La2AlSi2 (Immm); optB86b-vdW; D(E) averaged from about 0.2 eV below to about 0.2 eV above E_F: 0.760 states/eV per atom